Calculated properties

Q: What does r2SCAN meta-GGA give for InAlP2 (P-4m2) with 1.56% O substitution for P (3.4×10²⁰ cm⁻³) (ordered alloy, neutral dopants in a periodic supercell, undoped r2SCAN lattice parameters) (remark: not checked against measurements)?
A: The mean stress-free linear lattice strain is -0.175 %, the c-axis lattice strain upon cell relaxation is 0.247 %, the lattice strain ε⊥c for an unconstrained cell is -0.385 %, the linear lattice strain per unit dopant concentration is -5.13 Å³ and the computed shift in band-gap energy when only the dopants' lattice strain is included is -0.031 eV.

Task: estimate the r2SCAN meta-GGA result for F-43m AlP containing 3.8×10²⁰ cm⁻³ of C_Al defects (1.56% of Al sites) (periodic charge-neutral doping, pristine r2SCAN lattice constants) (remark: not checked against measurements).
Answer: mean stress-free linear lattice strain -0.292 %, linear lattice strain per unit dopant concentration -7.69 Å³ and computed shift in band-gap energy when only the dopants' lattice strain is included -0.016 eV

Task: estimate the r2SCAN meta-GGA result for indium-doped silicon (Fd-3m) with a substitutional dopant concentration of 3.9×10²⁰ cm⁻³ (0.781 at.%) (periodic charge-neutral doping, pristine r2SCAN lattice constants).
Answer: mean stress-free linear lattice strain 0.153 % and linear lattice strain per unit dopant concentration 3.95 Å³

Q: What does r2SCAN meta-GGA give for F-43m CdTe containing 9.0×10²⁰ cm⁻³ of Cu_Cd defects (6.25% of Cd sites) (periodic neutral dopants, pristine r2SCAN+rVV10 cell) (remark: not checked against measurements)?
A: The mean stress-free linear lattice strain is -0.727 %, the linear lattice strain per unit dopant concentration is -8.05 Å³ and the computed shift in band-gap energy when only the dopants' lattice strain is included is 0.071 eV.

Task: estimate the r2SCAN meta-GGA result for the F-43m phase of GaP with Te-for-P substitution at 6.25% of the P positions (doping level 1.5×10²¹ cm⁻³) (periodic charge-neutral doping, pristine r2SCAN lattice constants) (remark: not checked against measurements; rough, as the carriers share unlike valleys).
Answer: mean stress-free linear lattice strain 0.749 %, linear lattice strain per unit dopant concentration 4.86 Å³ and computed shift in band-gap energy when only the dopants' lattice strain is included 0.038 eV

Task: estimate the r2SCAN meta-GGA result for Ge (Fd-3m) with Be on 1.56% of the Ge sites (6.8×10²⁰ cm⁻³) (periodic array of neutral dopants, at the undoped r2SCAN lattice).
Answer: mean stress-free linear lattice strain -0.256 % and linear lattice strain per unit dopant concentration -3.74 Å³

Task: estimate the r2SCAN meta-GGA result for F-43m GaP containing 3.9×10²⁰ cm⁻³ of C_Ga defects (1.56% of Ga sites) (periodic charge-neutral doping, pristine r2SCAN lattice constants) (remark: not checked against measurements).
Answer: mean stress-free linear lattice strain -0.271 %, linear lattice strain per unit dopant concentration -7.04 Å³ and computed shift in band-gap energy when only the dopants' lattice strain is included -0.014 eV

Q: What does r²SCAN+rVV10 give for 2H-MoS2 (P63/mmc) doped on the S site to I/(I + S) = 6.25% (2.3×10²¹ cm⁻³) (periodically doped layered bulk, dopants neutral, r2SCAN+rVV10 cell kept as before doping) (remark: not checked against measurements)?
A: The mean stress-free linear lattice strain is 1.247 %, the c-axis lattice strain upon cell relaxation is 2.719 %, the lattice strain ε⊥c for an unconstrained cell is 0.511 %, the linear lattice strain per unit dopant concentration is 5.41 Å³ and the computed shift in band-gap energy when only the dopants' lattice strain is included is 0.137 eV.

Task: estimate the r2SCAN meta-GGA result for F-43m AlP containing 7.6×10²⁰ cm⁻³ of Zn_Al defects (3.12% of Al sites) (periodic charge-neutral doping, pristine r2SCAN lattice constants) (remark: not checked against measurements).
Answer: mean stress-free linear lattice strain -0.014 %, linear lattice strain per unit dopant concentration -0.19 Å³ and computed shift in band-gap energy when only the dopants' lattice strain is included -0.001 eV

Task: estimate the r2SCAN meta-GGA result for GaAlAs2 (P-4m2) with Mg on 6.25% of the Ga sites (6.8×10²⁰ cm⁻³) (ordered alloy, periodic array of neutral dopants, at the undoped r2SCAN lattice) (remark: not checked against measurements).
Answer: mean stress-free linear lattice strain 0.158 %, c-axis lattice strain upon cell relaxation 0.187 %, lattice strain ε⊥c for an unconstrained cell 0.143 %, linear lattice strain per unit dopant concentration 2.31 Å³ and computed shift in band-gap energy when only the dopants' lattice strain is included -0.016 eV

Q: What does r2SCAN meta-GGA give for Pmc21 MgZnO2 doped with 2.6×10^21 cm^-3 Zr on Zn sites (12.5% substitution) (ordered alloy, neutral dopants in a periodic supercell, undoped r2SCAN lattice parameters) (remark: not checked against measurements; the host is distorted throughout the cell)?
A: The mean stress-free linear lattice strain is 0.895 %, the lattice strain along a if the cell were freed is 0.782 %, the fractional change in lattice parameter b upon cell relaxation is 0.591 %, the c-axis lattice strain upon cell relaxation is 1.313 %, the linear lattice strain per unit dopant concentration is 3.38 Å³ and the computed shift in band-gap energy when only the dopants' lattice strain is included is -0.091 eV.

Q: What does r2SCAN meta-GGA give for F-43m InSb containing 4.5×10²⁰ cm⁻³ of Sn_In defects (3.12% of In sites) (periodic neutral dopants, pristine r2SCAN+rVV10 cell) (remark: not checked against measurements; rough, as the carriers share unlike valleys)?
A: The mean stress-free linear lattice strain is 0.167 %, the linear lattice strain per unit dopant concentration is 3.70 Å³ and the computed shift in band-gap energy when only the dopants' lattice strain is included is -0.030 eV.

Task: estimate the r2SCAN meta-GGA result for InSb (F-43m) with B on 3.12% of the In sites (4.5×10²⁰ cm⁻³) (periodic array of neutral dopants, at the undoped r2SCAN+rVV10 lattice) (remark: not checked against measurements).
Answer: mean stress-free linear lattice strain -0.607 %, linear lattice strain per unit dopant concentration -13.45 Å³ and computed shift in band-gap energy when only the dopants' lattice strain is included 0.111 eV

Task: estimate the r2SCAN meta-GGA result for F-43m InAs containing 5.6×10²⁰ cm⁻³ of Ca_In defects (3.12% of In sites) (periodic neutral dopants, pristine r2SCAN+rVV10 cell) (remark: not checked against measurements).
Answer: mean stress-free linear lattice strain 0.234 %, linear lattice strain per unit dopant concentration 4.21 Å³ and computed shift in band-gap energy when only the dopants' lattice strain is included -0.039 eV

Q: What does r2SCAN meta-GGA give for tungsten-doped cubic-phase SrTiO3 (Pm-3m) (W on 3.7% of Ti sites, 6.2×10²⁰ W atoms per cm³) (periodic charge-neutral doping, pristine r2SCAN lattice constants) (remark: not checked against measurements)?
A: The mean stress-free linear lattice strain is 0.110 %, the linear lattice strain per unit dopant concentration is 1.77 Å³ and the computed shift in band-gap energy when only the dopants' lattice strain is included is -0.007 eV.